hexagonal PtB (platinum monoboride) (No. 194) by r2SCAN → occupied Pt d-band center -4.41 eV